Computed values

1. chromium selenide bromide (space group No. 156), two-dimensional crystal, 2-layer stack: rVV10 (remark: doubtful) VBM depth below vacuum 5.28 eV
2. Hf2Pt3S7Se3, neutral platinum-on-hafnium antisite defect (next to 1 S and 5 Se) in a sheet, simulation box of 30 atoms: HISS+SOC (remark: doubtful) VBM depth below vacuum 6.44 eV
3. dilead trioxide (space group No. 62), (001) surface, thickness t = 5.9 Å: r2SCAN+rVV10 VBM depth below vacuum 5.62 eV
4. BaAgSbSe3 (space group No. 11), (010) surface, thickness t = 6.3 Å: r²SCAN VBM depth below vacuum 4.61 eV
5. ScGaN2 (space group No. 166), (10-10) surface, thickness t = 3.6 Å: GAM VBM depth below vacuum 4.22 eV
6. In2Ga2Se3Te (space group No. 6), two-dimensional crystal, 3-layer stack: vdW-DF2 (remark: doubtful) VBM depth below vacuum 5.83 eV
7. CdHg3ZnTe5 (space group No. 44), (100) surface, thickness t = 9.1 Å: PBEsol VBM depth below vacuum 4.96 eV
8. SnTeS4 (space group C2/m), sheet, 2 layers: r2SCAN+D3(BJ)-ATM+SOC VBM depth below vacuum 6.00 eV
9. bismuth cobaltate (space group No. 62), (100) surface, thickness t = 10.9 Å: PBEsol VBM depth below vacuum 4.73 eV
10. K2CdSnS4 (space group No. 121), (100) surface, thickness t = 15.4 Å: r²SCAN VBM depth below vacuum 6.33 eV
11. NaMg2AlS4 (space group No. 121), (100) surface, thickness t = 15.0 Å: HSE06 VBM depth below vacuum 6.67 eV
12. K2PdS2 (space group No. 55), (100) surface, thickness t = 6.8 Å: HSE06 VBM depth below vacuum 3.30 eV
13. PdP2S6 (space group No. 5), two-dimensional crystal, 3-layer stack: rVV10 VBM depth below vacuum 6.27 eV
14. LaAuSn (space group No. 186), (11-20) surface, thickness t = 4.8 Å: HSE03 VBM depth below vacuum 3.63 eV
15. In5N2P3 (space group No. 8), (010) surface, thickness t = 7.8 Å: HSE06 VBM depth below vacuum 5.73 eV
16. Cd3O2Cl2 (space group No. 14), (010) surface, thickness t = 10.1 Å: r2SCAN+D4 VBM depth below vacuum 6.39 eV
17. CsNaPo (space group P4/nmm), (100) surface, 13.4 Å film: rSCAN VBM depth below vacuum 3.89 eV
18. Cs2CuAuBr6 (space group No. 139), (100) surface, thickness t = 15.1 Å: HSE06 VBM depth below vacuum 6.53 eV
19. wolframite-type indium orthoniobate, (001) surface, thickness t = 7.7 Å: optB86b-vdW VBM depth below vacuum 6.74 eV
20. Mg2SnSiP4 (space group No. 82), (100) surface, thickness t = 11.6 Å: HSE06 VBM depth below vacuum 5.35 eV
21. CuCo2As2O8 (space group No. 2), (001) surface, thickness t = 12.4 Å: HISS VBM depth below vacuum 8.99 eV
22. Ni2PtF8 (space group No. 12), (001) surface, thickness t = 8.3 Å: PBEsol (remark: not the ground state) VBM depth below vacuum 6.68 eV
23. CdZn4S2Te3 (space group No. 8), (010) surface, thickness t = 8.3 Å: optPBE-vdW VBM depth below vacuum 5.71 eV
24. InAlSe2 (space group P-1), (110) surface, 14.1 Å film: vdW-DF3-opt1 VBM depth below vacuum 5.14 eV